DFT results

Formula & Space group & Functional & ΔH$_f$ [eV/atom] \\
\hline
LiGaGe$_2$P$_4$ & I-42m, tetragonal & r²SCAN+rVV10 & -0.27 \\
SiTeS & P2$_1$/c, monoclinic & optB86b-vdW & -0.31 \\
CaDy$_{16}$ZrSe$_9$S$_{18}$ & P1, triclinic & r2SCAN meta-GGA & -2.27 \\
W7MoTe16 & Pm & HSE06 hybrid DFT & -0.18 \\